When a (001) slab of rock salt TiC (Fm$\bar{3}$m) (17.2-Å-thick slab) is calculated with r2SCAN, the N(E) within ~0.2 eV of E$_F$ is 0.112 states/eV per atom.